Computed values

When a C atom (in a molecule with no bond to the surface; bonded to H and 2 N; C-N 1.33 Å) of intact adsorbed 1,2,4-triazole on SiO2 (amorphous, 4.1 surface OH per nm²) (coverage 0.69 × 10¹⁴ cm⁻²) is calculated with r2SCAN+rVV10 (remark: one small patch, and a learned potential made the glass; the surface is metastable, as it has a lower form), the d_C-H is 1.08 Å and the perpendicular height above the outermost heavy atom of the adsorbate-free substrate is -0.3 Å.

We ran DFT-r2SCAN on Al at the Σ5 (001) twist grain boundary in fcc Ir (1.35 solute atoms per nm²) (remark: this method missed its lab check) and found that its energy change on moving the solute from its most stable bulk Ir site to the most stable segregation site (negative if bound) is -0.20 eV.